Within evGW0@PBEsol, ordered Cd0.5Zn0.5S [No. 156] is found to have a calculated band gap of 2.5 eV.
Within DFT-r2SCAN, intermetallic La2Ag3Ni [No. 25] is found to have a calculated band gap of 0.0 eV.
an ordered Hf0.5Ti0.5N(001) slab [No. 141] (8.7 Å thick film) was studied in r2SCAN+rVV10, where its calculated band gap equals 0.0 eV.
The (110) surface of Ag9Cu [P4/m] (4.5 Å film) was studied in DFT (LDA), where its calculated band gap equals 0.0 eV.
A (110) slab of cobalt titanium selenide (CoTi2Se4) (slab thickness of about 10 Å) was studied in DFT-PBEsol, where its calculated band gap equals 0.0 eV.
As measured, bulk Ag2SnTe3 (phase not stated) has a band gap of 0.08 eV (thermal gap, transport). Within DFT-HSE06, the (100) face of silver tin telluride (Ag2SnTe3) [No. 36] (6.7 Å thick film) is found to have a calculated band gap of 1.5 eV.
scandium zinc oxide (Sc2Zn2O5) [No. 164] was studied in DFT-HSE06, where its calculated band gap equals 4.3 eV.
The (11-20) face of cesium gold arsenide (Cs5AuAs2) [No. 166] (15.3 Å thick film) was studied in DFT-HSE06, where its calculated band gap equals 0.5 eV.
Y3LuCu4C4 [I-42m] was studied in optPBE-vdW, where its calculated band gap equals 0.0 eV.
Within PBEsol0, ordered Al1.5Ga0.5Ge2O7 [No. 1] is found to have a calculated band gap of 6.0 eV.
intermetallic TiRh5 [No. 65] was studied in DFT (LDA), where its calculated band gap equals 0.0 eV.
Within DFT-HSE06, a GaAl4N2As3(11-20) slab [No. 160] (5.5 Å thick film) (remark: doubtful: the cells may differ in a second way, such as a distortion that only some of them made, so their differences needn't come from the stated change) is found to have a calculated band gap of 1.2 eV.
an intermetallic BaSc4Al5(101) slab [No. 123] (13.6 Å thick film) was studied in DFT-HSE06, where its calculated band gap equals 0.0 eV.
intermetallic Hf3Pt2Ag3 [No. 189] was studied in AM05, where its calculated band gap equals 0.0 eV.
Within rev-vdW-DF2, a 2D sheet of tungsten rhenium telluride (WReTe4) [No. 2] (thickness of 2 layers) is found to have a calculated band gap of 0.0 eV.
The (010) face of yttrium molybdenum nitride (YMoN3) [No. 11] (7.3 Å thick film) was studied in HISS, where its calculated band gap equals 2.8 eV.
A sheet of SbBO3 [P-1] (1 layer) was studied in DFT (LDA), where its calculated band gap equals 3.3 eV.
Within HSE12s+SOC, a sheet of ScTeSe4 [C2/m] (3 layers) is found to have a calculated band gap of 0.0 eV.
intermetallic AgCuIn4 [No. 123] was studied in DFT-HSE06, where its calculated band gap equals 0.0 eV.
The (110) face of lanthanum rhodium germanide (LaRhGe) [No. 12] (8.2 Å thick film) was studied in WC, where its calculated band gap equals 0.0 eV.
Within r2SCAN+D3(BJ), ZrGeSSe3 [No. 36] is found to have a calculated band gap of 0.9 eV.
an intermetallic Ca4YIn5(110) slab [No. 123] (5.4 Å thick film) was studied in DFT-r2SCAN, where its calculated band gap equals 0.0 eV.
Pb4MgTe2SSe2 [No. 107] was studied in DFT-PBEsol, where its calculated band gap equals 0.3 eV.
an intermetallic Ru3PtAl4(11-20) slab [No. 166] (4.2 Å thick film) was studied in PBEsol+DMFT, where its calculated band gap equals 0.0 eV.
Within DFT-HSE06, lanthanum tantalum oxide (La5Ta2O12) [No. 12] is found to have a calculated band gap of 0.0 eV.
a β-dicobalt diphosphate(110) slab (15.0 Å thick film) was studied in DFT-PBEsol (remark: doubtful: the cell isn't fully relaxed), where its calculated band gap equals 0.2 eV.
Within DFT-r2SCAN, a Hf4BiAsP2(11-20) slab [No. 187] (7.5 Å thick film) is found to have a calculated band gap of 0.0 eV.
ZnIn2GeN4 [No. 121] was studied in DFT-HSE06, where its calculated band gap equals 1.5 eV.
The (100) face of calcium platinum oxide (Ca2PtO4) [No. 55] (5.7 Å thick film) was studied in vdW-DF-C09, where its calculated band gap equals 0.4 eV.
an intermetallic La2NiAgZn(010) slab [No. 11] (9.0 Å thick film) was studied in DFT-PBEsol, where its calculated band gap equals 0.0 eV.
Within r2SCAN+D3(BJ), vanadium tin sulfide (VSnS4) [No. 31] is found to have a calculated band gap of 0.0 eV.
Within DFT-PBEsol, the (100) face of strontium gallium nitride (SrGaN) [No. 129] (9.4 Å thick film) is found to have a calculated band gap of 0.0 eV.